Compound  Case  Functional  Remark  Ratio of the proton's diffusivity to the deuteron's (at 100 °C)  Ratio of the proton's diffusivity to the deuteron's (at 200 °C)  Ratio of the proton's diffusivity to the deuteron's (at 300 °C)  Ratio of the proton's diffusivity to the deuteron's (at 400 °C)
interstitial H in amorphous Ga-Zn oxide (Ga:Zn = 1:1)  162-atom sample no. 1  r2SCAN + transition-state theory  a learned potential made the glass; not checked against measurements  1.5  1.4  1.4  1.4